When the ligand transfer F* + HCl → Cl* + HF, which hands Cl to a top Si atom (originally bonded to 3 O and 1 F) on amorphous SiO₂ (4.1 F nm⁻²) (simulation cell with a 1.45 nm² cross-section parallel to the surface) is calculated with r2SCAN+rVV10 (remark: one patch of a glass that a learned potential made), the Bader charge of the reacting Si atom in the activated complex is 3.31 e, the Bader charge of the reacting F atom in the activated complex is -0.79 e, the Bader charge of the reacting H atom in the activated complex is 0.58 e and the Bader charge of the reacting Cl atom in the activated complex is -0.59 e. We ran r2SCAN ΔSCF on r2SCAN+rVV10 geometries on a C atom (in CO; bonded to O, and to 3 Mo of the surface) of reacted tricarbonyl(2,3-dimethylbutadiene)ruthenium (split into C8H10O2Ru (on Mo) and CO (on Mo)) on bare Mo(110) (coverage 0.89 per nm²) (remark: not checked against measurements; other products may be lower) and found that its shift in carbon 1s binding energy, after adding the work function of the surface without adsorbates, from that of carbon bonded to oxygen and ruthenium in Ru(dmbd)(CO)₃ vapor is -3.55 eV, its initial-state part of the C 1s shift (relative to C bonded to O and Ru in gaseous Ru(dmbd)(CO)3, after adding the adsorbate-free surface's work function) is -0.22 eV and its final-state (screening) part of the C 1s shift (relative to C bonded to O and Ru in gaseous Ru(dmbd)(CO)3, after adding the adsorbate-free surface's work function) is -3.33 eV. We ran r2SCAN+rVV10 on the etch step (*Si)(*SiH)2SiH + HF(g) + H2O(g) → (*Si)(*SiH)2SiF + H2(g) + H2O(g) (HF replacing H, with H2O as the proton's relay) on H-terminated Si(110) (one H per surface Si atom) (computational cell spanning 1.25 nm² in the surface plane) and found that its ΔE_ZPE, adsorbed reactant to TS is -0.04 eV, its ZPE correction to ETS (referenced to the separated reactants) is 0.10 eV, its zero-point correction ΔE_ZPE to the adsorption energy of the co-adsorbed reactant pair is 0.14 eV and its vibrational zero-point energy of the separated products relative to that of the separated reactants is -0.12 eV. When the reaction HCOOH → CHO2* + H* on amorphous Al2O3 with 7.2 OH per nm² (1.11 nm² cell, gas at 10 Pa) is calculated with transition-state theory on r2SCAN+rVV10 (remark: this method missed its lab check on sticking probabilities; includes a surface proton's move; no saddle was found; one patch of a glass that a learned potential made; the product can fall back, so it assumes a further step that takes 1 s; the slab has a lower form), the log₁₀ of the net reaction rate per surface site (s⁻¹) at 150 °C, side reactions ignored is 2.9, the log₁₀ of the net reaction rate per surface site (s⁻¹) at 250 °C, side reactions ignored is -0.3, the log₁₀ of the net reaction rate per surface site (s⁻¹) at 350 °C, side reactions ignored is -2.4 and the log₁₀ of the net reaction rate per surface site (s⁻¹) at 450 °C, side reactions ignored is -4.0. As measured, VSi2 (P6222) has a work function of 3.2 eV (298 K). We ran RPBE//rev-vdW-DF2 on the (101̄2) surface plane of VSi₂ in P6₂22 (outer planes as cut: VSi/V/VSi/Si at depths of 0.0/0.4/0.8/1.2 Å) (remark: not checked against measurements) and found that its electron work function is 3.87 eV. When aqueous germanium–hydrogen bond oxidation in the Ge(SiH₃)₃–H cluster model of SiGe with HO₂⁻ as the oxidizing agent (one-step oxidation, [etchant] = 1 M, 3 extra explicit H2O) is calculated with ωB97M-V/SMD//B3LYP-D4 (remark: this method missed its lab check), the ΔE_elec of the reactant complex vs. separated reactants is -32.1 kJ mol⁻¹ and the electronic energy change from the isolated reactants to the product complex is -381.4 kJ mol⁻¹. When HfCl₄ adsorbed on bare 4H-SiC(112̄0) (associative (non-dissociative) adsorption at 0.93 nm⁻²) is calculated with rev-vdW-DF2//r2SCAN+rVV10 (remark: the same calculation in r2SCAN+rVV10 missed its lab check), the adsorbate binding energy Eb (more negative = stronger binding) is -2.76 eV. We ran r2SCAN on a Ga atom (neighbours O at 1.85, 1.87, 1.94, 1.98 and 1.98 Å; nearest metal Ga at 2.81 Å; 2.54 Å from the defect) at interstitial H (charge +1; as a hydroxyl; nearest metals Ga at 2.3 Å, Ga at 2.5 Å, Zn at 2.7 Å, Ga at 3.3 Å and In at 3.3 Å) in non-crystalline In–Ga–Zn oxide with [In]:[Ga]:[Zn] = 2:1:2 (remark: not checked against measurements; a learned potential made the glass; includes a lasting rearrangement of the glass; without the cell's charged background, about 0.2 eV higher per unit of positive charge; with the core hole its sign may differ) and found that its ΔEB(Ga 1s, initial state) with respect to the pristine-film Ga average is 0.05 eV and its Ga 1s BE shift (initial state only, same atom, defective minus pristine) is 0.30 eV. We ran PBEsol on vacancies created by randomly removing Al atoms in Al₃Ti in I4/mmm (tetragonal D022, Al-site defect fraction 16%, equivalent to 12.0 in every 100 lattice sites) (remark: the lattice partly rebuilt itself on relaxing; a cell changed shape, which a film might not allow; not fully relaxed) and found that its typical dNN(Ti–Ti) is 2.98 angstrom, its typical separation of Ti from its nearest Al neighbour is 2.65 angstrom and its typical dNN(Al–Al) is 2.67 angstrom. When SiGe (F-43m) with Al on 3.12% of the Ge sites (7.3×10²⁰ cm⁻³) (ordered alloy, periodic array of neutral dopants, at the undoped r2SCAN lattice, no spin-orbit coupling) is calculated with TASK on r2SCAN geometries (remark: not checked against measurements), the number of free holes per dopant atom is 1. When monoclinic (P21/c) Hf0.5Zr0.5O2 with Gd on 12.5% of the cation sites and Ta on 12.5% of the cation sites (stress-free, one quasi-random Hf12Zr12Gd4Ta4O64 cell) is calculated with HSE06 on r2SCAN+rVV10 geometries (remark: not checked against measurements), the ΔE relative to the polar Pca2_1 phase is -39.6 meV per formula unit. We ran HSE06 on the (211) twin boundary in rutile SnO2 (remark: not checked against measurements) and found that its work of separation, W_sep is 2.31 J/m². When the aqueous conversion of [MoO₂(C₆H₅O₂)(OH)(H₂O)] and C₆H₆O₂ into [MoO₂(C₆H₅O₂)₂] with elimination of 2 H₂O (ligand, in any protonation state: catecholate) is calculated with r2SCAN-D4/SMD//B3LYP-D4 with 12 explicit outer waters (remark: not checked against measurements, and ωB97M-V/SMD's mean absolute error on binding constants is 1.8 log units), the log10 equilibrium constant (25 °C) is -1.3. We ran PBEsol ΔSCF on r2SCAN+rVV10 geometries on a surface Zn atom (bonded to 3 O, and to F of the adsorbate; 1.7 Å below the adsorbate-free surface's top heavy atom) beside intact adsorbed SiF4 on bare amorphous InGaZnO4 (coverage 0.86 per nm²) (remark: its lab check passed, but had no case like this; one small patch, and a learned potential made the glass; its calibration, in a metal, may not carry over) and found that its EB(Zn 2p3/2) (adsorbate-free surface E_vac = 0, calibrated to one experimental line) is 1027.79 eV. We ran r2SCAN+rVV10 on polar orthorhombic (Pca21) Hf0.5Zr0.5O2 with Al on 6.25% of the cation sites and compensating vacancies on 1.56% of the O sites ((111) film at 0% biaxial strain, one quasi-random Hf15Zr15Al2O63 cell) and found that its average AIM (Bader) charge of Al is 2.59 e, its average AIM (Bader) charge of Hf is 2.73 e, its average AIM (Bader) charge of Zr is 2.69 e and its average AIM (Bader) charge of O is -1.37 e. We ran CCSD(T)//ωB97X-D3(BJ) on the gas-phase dissociative electron attachment e⁻ + RuClBr3 → RuClBr2⁻ + Br (remark: not checked against measurements; some of this molecule's thresholds have a large triples correction) and found that its 0 K thermochemical limit for the reaction is -1.85 eV.